Crystal	Case	Method	Remark	EIS − E(site⁰) − E(H2, gas) [eV]
O vacancy near the interface of monoclinic HfO2(001) on amorphous SiO2	0.8 Å into the monoclinic HfO2 from interface 2, total charge 0, reaction: among the atoms of the O vacancy + H2, a step that forms Hf-H	HISS	one path at one site in one model; the start was held apart, and is no minimum; not checked against measurements	-0.50